Calculated properties

hydroxylated (101) surface of α-cristobalite SiO2, 4.9 OH nm⁻², all single silanols, reaction O-TaCl4* + H2O → O-TaCl3(OH)* + HCl (co-reactant's ligand exchange; following O-H* + TaCl5 → O-TaCl4* + HCl; the grafted Ta is bonded to one O and one OH of the surface), A = 1.63 nm² per surface cell by r2SCAN+rVV10 -> lower bound on the transition state's imaginary frequency 46 cm-1